Calculated properties

Q: What does PET-OMat-S (machine-learned potential) give for InGaP2 [Cm] (+0.5% biaxial strain in the (001) plane)?
A: The strain energy is 0.454 meV per atom and the half-trace of the in-plane stress tensor (compression negative) is 0.605 GPa.

Q: What does DFT-LDA give for Ga4TeSe3 [P3m1] (+2.25% uniaxial strain along [11-20])?
A: The strain energy is 3.220 meV per atom and the longitudinal stress in uniaxial tension (+) or compression (−) is 1.805 GPa.